First-principles data

Formula & Space group & System & Functional & Result \\
\hline
ordered Ba$_{0.5}$Ca$_{0.5}$ & Pm-3m & (110) facet, 16.4 Å thick film & PBEsol & density of states within about 0.2 eV of the Fermi energy 1.673 states/eV per atom \\
Rh$_2$SnV & I4/mmm & (100) facet, 8.0 Å thick film & r2SCAN & density of states within about 0.2 eV of the Fermi energy 0.651 states/eV per atom; spin polarisation in the vicinity of the Fermi level 12.01 %; max. atomic spin moment m$_s$ 2.027 μB \\